Calculated properties

Calculations on P21/c-phase Hf0.5Zr0.5O2 with 12.5% of cation sites La, 6.25% of cation sites Ce and 3.12% of O sites vacant to compensate charge (cell and ions relaxed to zero stress, single Hf13Zr13La4Ce2O62 SQS cell) with r2SCAN+rVV10 yield a Bader charge of La (average) of 2.15 e, a Bader charge of Hf (average) of 2.70 e, a Bader charge of Zr (average) of 2.68 e, a Bader charge of Ce (average) of 2.38 e and a Bader charge of O (average) of -1.34 e.